Computed values

| Crystal | Space group | System | Method | Remark | Result |
|---|---|---|---|---|---|
| SiF4 on free-standing single-layer h-BN | - | coverage 0.74 per nm², intact | rev-vdW-DF2//r²SCAN+rVV10 | not checked against measurements | adsorption energy (negative if bound) -0.19 eV |
| Li2RhAl | F-43m | r2SCAN structure | HSE06 | - | mean Fermi velocity 10.0 ×10⁵ m/s |
| intermediate species in Al–O bond rupture via HF attack on AlF2(H2O)-OAl(OH)2(H2O) (a molecular model of Al2O3) in aqueous medium | - | 3 further explicit waters, etchant at 1 mol/L, a path on which the metal first binds the new group; at this point: with the bond whole and a new group other than water on the metal | B3LYP-D4/C-PCM | - | Al-O distance (bond to the leaving group) 1.783 Å |
| CNH2(ads) → NH2(ads) + C(ads) on mixed-terminated (Al/Ni) NiAl(110) | - | - | rev-vdW-DF2 | - | C-N distance in the transition state (breaking bond) 2.20 Å; magnitude of the transition state's imaginary frequency (rigid slab) 232 cm-1; net Bader charge on the adsorbate in the transition state -1.97 e; zero-point correction to the forward barrier -0.06 eV |
| amorphous TiO2 | - | one H2 molecule, at one cell's bottleneck, in a ring of 5 Ti and 5 O atoms, centred 1.67 Å from the nearest atom of the undisturbed glass, closest contact H to O 2.03 Å | r²SCAN on r²SCAN+rVV10 geometries | not checked against measurements; a learned potential made the glass; for the intact gas, which may also react with the glass | barrier to permeation (highest point of the easiest path through the glass, relative to the free gas) 1.33 eV; barrier to diffusion (highest point of the easiest path through the glass, relative to the lowest site) 1.22 eV |
| fluorite CaF2 | - | Na hopping between interstitial positions, path: the lowest for long-range travel, charge +1 | HSE06 | not checked against measurements | lowest principal value of the saddle's elastic dipole less the ground state's orientation average (positive if it expands the crystal) 2.7 eV; middle principal value of the saddle's elastic dipole less the ground state's orientation average (positive if it expands the crystal) 3.9 eV; highest principal value of the saddle's elastic dipole less the ground state's orientation average (positive if it expands the crystal) 10.4 eV |
| amorphous Al2O3 with 7.2 OH per nm² | - | reaction C3H7O* + H2 → iPrOH + H* at a full inhibitor layer of isopropanol (bound by iPrOH + OH* → C3H7O* + H2O; 3.6 per nm²), 1.11 nm² cell, gas at 10 Pa | transition-state theory on HSE06-D3(BJ)//r²SCAN+rVV10 | r2SCAN+rVV10 missed its lab check on layers' densities and losses; one patch of a glass that a learned potential made; the slab has a lower form | log10 of the net rate per site in s⁻¹, ignoring competing reactions (150 °C) -20.1; log10 of the net rate per site in s⁻¹, ignoring competing reactions (250 °C) -14.7; log10 of the net rate per site in s⁻¹, ignoring competing reactions (350 °C) -11.2; log10 of the net rate per site in s⁻¹, ignoring competing reactions (450 °C) -8.7 |
| polar o-Hf0.5Zr0.5O2 co-doped on the cation sublattice with Ba (6.25%) and Ta (12.5%) | - | stress-free, one quasi-random Hf13Zr13Ta4Ba2O64 cell, single domain, axis 1 the long one and 3 along the polarization as counted from fluorite | LDA | not checked against measurements | piezoelectric constant e33 -1.51 C/m²; piezoelectric constant e31 -1.60 C/m²; piezoelectric constant e32 -1.91 C/m²; piezoelectric constant e15 -0.20 C/m²; piezoelectric constant e24 0.66 C/m² |
| fluorinated monoclinic ZrO2(001), with 7.5 bridging F per nm² | - | etch step *ZrF2 + HF(g) → *ZrF2-F + H (on 1 O) (HF splitting its H-F bond), 1.07 nm² cell | ωB97M-V//r²SCAN+rVV10 | not checked against measurements | reaction energy (from the separated reactants to the product) -1.53 eV |
| HfRhSn | P-62m | r2SCAN structure | LAK + Boltzmann transport with a constant mean free path | not checked against measurements | transverse orbital magnetoresistance Δρ/ρ (averaged over three axes, with field times mean free path at 100 T nm) 1.6 %; transverse orbital magnetoresistance Δρ/ρ (averaged over three axes, with field times mean free path at 1000 T nm) 72 %; longitudinal orbital magnetoresistance Δρ/ρ (averaged over three axes, with field times mean free path at 100 T nm) 1.1 %; longitudinal orbital magnetoresistance Δρ/ρ (averaged over three axes, with field times mean free path at 1000 T nm) 40 % |
| BaZn2Si2 | I4/mmm | r2SCAN structure | HSE06 | - | product ρλ of resistivity and mean free path (constant mean free path, along a) 27.5 ×10⁻¹⁶ Ω m²; product ρλ of resistivity and mean free path (constant mean free path, along c) 40.5 ×10⁻¹⁶ Ω m²; product ρλ of resistivity and mean free path (constant mean free path, from the conductivity's mean over directions) 30.8 ×10⁻¹⁶ Ω m² |
| vacancy-compensated Sb-doped Hf0.5Zr0.5O2 (monoclinic, P21/c) with 12.5% Sb on cation sites and 3.12% vacancies on O sites | - | stress-free, one quasi-random Hf14Zr14Sb4O62 cell | HSE06 | not checked against measurements | shortest edge of the pseudocubic cell 5.173 Å; middle edge of the pseudocubic cell 5.188 Å; longest edge of the pseudocubic cell 5.394 Å |
| amorphous Ga-Zn oxide (Ga:Zn = 1:2) | - | Zn atom (bonded to 4 O; 3.42 Å from the defect) at an O vacancy (charge +2; the missing O was bonded to 4 Zn; nearest metals Zn at 2.2 Å, Zn at 2.6 Å, Zn at 3.0 Å, Ga at 3.1 Å and Zn at 3.2 Å) | HSE06 on r²SCAN geometries | such values missed their lab check; a learned potential made the glass | quadrupole coupling C_Q of ⁶⁷Zn 18.2 MHz |
| dissociation of Ir(O)H2⁻ into Ir(O)H⁻ and H in the gas phase | - | - | ωB97M-V//ωB97X-D3(BJ) | not checked against measurements | dissociation energy at 0 K 3.05 eV |
| missing O atom with F added, near the boundary of amorphous HfO2 on amorphous In3GaZn2O8 | - | 0.8 Å into the amorphous HfO2 from interface 1 | HISS | one site in one model; shallow levels aren't counted | stable charge across the gap of amorphous In3GaZn2O8 1 e |
| gas-phase dissociative electron attachment e⁻ + GeH3Me → GeH2Me + H⁻ | - | - | PBE0-D3(BJ)//ωB97X-D3(BJ) | not checked against measurements | thermochemical threshold energy at 0 K 2.88 eV |
| CF2C(O)O on Cu(111) | - | - | rev-vdW-DF2 | - | shortest bond from adsorbate O to surface Cu 2.00 Å; shortest bond from adsorbate C to surface Cu 2.04 Å; O-C bond length within the adsorbate 1.27 Å; C-C bond length within the adsorbate 1.53 Å; longest C-F bond length within the adsorbate 1.37 Å |
| clean TiN (100) facet | - | reaction IiPr → C9H15N2* + H* (by C-H scission, on the surface's metal atoms; IiPr = 1,3-diisopropylimidazol-2-ylidene), 1.16 nm² cell | optB88-vdW//r²SCAN+rVV10 | not checked against measurements | reaction energy (from the separated reactants to the adsorbed products) -1.44 eV |
| polar o-HfO2 co-doped on the cation sublattice with Lu (3.12%) and Nb (3.12%) | - | stress-free, one quasi-random Hf30LuNbO64 cell, single domain, axis 1 the long one and 3 along the polarization as counted from fluorite | LDA | not checked against measurements | elastic constant C44 95 GPa; elastic constant C55 101 GPa; elastic constant C66 143 GPa |
| beta-Ga2O3 | C2/m | nearest-neighbor O_i–O_i pair, charge 0, on the O site with 3 Ga at 1.84 to 1.94 Å | r²SCAN | - | Bader charge of O (one atom 3.5 Å from the defect's centre) -1.30 e; Bader charge of O (mean over 2 atoms 3.6 Å from the defect's centre) -1.29 e; Bader charge of Ga (one atom 3.7 Å from the defect's centre) 1.92 e; Bader charge of Ga (one atom 3.8 Å from the defect's centre, the lower in value of 2 sorts there) 1.92 e; Bader charge of Ga (one atom 3.8 Å from the defect's centre, the higher in value of 2 sorts there) 1.99 e; Bader charge of Ga (one atom 3.9 Å from the defect's centre) 1.99 e |
| decomposition of adsorbed Al(acac)Cl2 to adsorbed Al(acac)Cl plus one Cl adatom on the Al/Co termination of CoAl(110) | - | acac: acetylacetonate | harmonic transition-state theory on r²SCAN+rVV10//rev-vdW-DF2 | the same calculation in rev-vdW-DF2 missed its lab check on barriers; the program warned about an electronic state; the saddle has no imaginary mode on a rigid slab; the slab's lower magnetic state isn't used | log10 of the backward rate constant in s⁻¹ (300 °C, per site at unit coverages) 7.4 |
| polar orthorhombic (Pca21) ZrO2 with Sr on 3.12% of the cation sites and compensating vacancies on 1.56% of the O sites | - | (111) film at +1% biaxial strain, one quasi-random Zr31SrO63 cell, uniform polarization reversal through the tetragonal structure | r²SCAN+rVV10 | - | volume per cation site (at the transition state) 34.37 Å³; theoretical band gap (at the transition state) 4.23 eV |
| amorphous SiOCN containing 11 atomic percent hydrogen (modeled as Si40O40N18C10H14) | - | reaction Si-N + NH3 → Si-NH2 + H-N of one molecule with one Si-N bond, at one 1.77 Å bond picked as typical, with the attacked Si bonded to 1 O and 3 N, and the leaving N to 3 Si at angles of 119° and 122° to the bond | PBE0-D3(BJ) on r²SCAN+rVV10 geometries | the same calculation in r2SCAN+rVV10 missed its lab check on reaction energies; the glass is a bond-switching model | reaction energy (from the free gas and the empty glass, negative if favourable) 1.22 eV |
| pristine m-HfO2(-111) | - | ordered monolayer of the phosphonic acid C18H39O3P (R-PO(OH)2 → RPO3H* + H*, R = octadecyl, H* on a surface anion), 2.29 molecules per nm², 1 per cell | BEEF-vdW on rev-vdW-DF2 geometries | not checked against measurements; protons moved, so the layer isn't quite the equation's product | reaction energy per molecule (from the uncoated surface and the gas, negative if favourable) -4.11 eV |
| single gas-phase pair of neutral Fe and Sn atoms | - | lowest electronic state found, head-on collision, by centre-of-mass energy | scalar-relativistic MP2 | not checked against measurements; less sure, as one determinant describes the pair poorly; far from CCSD(T), as second order isn't enough | distance of closest approach (at 30 eV) 1.357 Å |
| Ru | P6_3/mmc | substrate-free layer, 0.7 nm thick, parallel to the (10-10) plane, 6 atomic layers, both faces Ru-terminated and cut 0.78 Å above the next layer, 300 K, current along [0001] | RPBE on rescaled r²SCAN geometries | not checked against measurements; functionals differ widely on its moments | ballistic conductance per width 12.2 G₀/nm; ballistic conductance per cross-sectional area 1.33 ×10¹⁵ S/m²; ratio to the bulk's ballistic conductance per area 0.807; ratio to the bulk's conductivity (at the same constant relaxation time) 0.384; share of the ballistic conductance in the majority spin channel 50 % |
| perovskite-type NaNbO3 | - | stress-free, space group Cc, pseudocubic axes a ≤ b ≤ c | PBEsol on r²SCAN+rVV10 geometries | this method missed its lab check; functionals give different space groups | optical permittivity along a 5.33; optical permittivity along b 5.32; optical permittivity along c 5.32 |
| Ga dangling bond (backed by two As and one O) with added H near the interface of Al2O3 on Ga-terminated GaAs(001) | - | 0.7 Å into the GaAs from interface 1, the upper cation-terminated (001) face of GaAs against Al2O3 | r²SCAN | one site in one model; a lower structure may be missing; not checked against measurements | binding energy (positive if bound) relative to a free H atom (charge 0 before and after) 3.18 eV; binding energy (positive if bound) relative to a free H atom (Fermi level at the VBM of GaAs) 2.40 eV; binding energy (positive if bound) relative to a free H atom (Fermi level at mid-gap of GaAs) 2.83 eV; binding energy (positive if bound) relative to a free H atom (Fermi level at the CBM of GaAs) 3.18 eV |
| aqueous conversion of [CuF2(OH)(H2O)]⁻ (square planar, doublet) to [CuF2(OH)]⁻ (T-shaped, doublet) | - | balanced by liquid water | r²SCAN-D4/SMD//B3LYP-D4 with no outer waters | not checked against measurements | standard Gibbs energy change at 25 °C 20.3 kJ/mol |
| SiH2Cl* → SiHCl* + H* on the Si-terminated (10-11) surface of hexagonal MoSi2 | - | - | harmonic transition-state theory on r²SCAN+rVV10//rev-vdW-DF2 | the same calculation in rev-vdW-DF2 missed its lab check on barriers; no saddle, as the path falls straight to the products | log10 of the backward rate constant in s⁻¹ (300 °C, per site at unit coverages) 7.1 |
| polar orthorhombic (Pca21) HfO2 with Be on 9.38% of the cation sites and compensating vacancies on 4.69% of the O sites | - | stress-free, one quasi-random Hf29Be3O61 cell, single domain, axis 1 the long one and 3 along the polarization as counted from fluorite | LDA | not checked against measurements; the polar phase is strongly distorted; a more distorted form of the stress-free polar phase is lower | elastic constant C44 66 GPa; elastic constant C55 64 GPa; elastic constant C66 88 GPa |
| the aqueous equilibrium [Cu(NH3)3(H2O)2]²⁺ ⇌ [Cu(NH3)3(OH)]⁺ + H2O + H⁺ | - | - | LC-ωPBE-D3(BJ)/SMD//B3LYP-D4 with no outer waters and a literature proton hydration energy | the same calculation in ωB97M-V/SMD missed its lab check; the method's mean absolute error on like measurements is 4.1 log units | pKa at 25 °C 8.9 |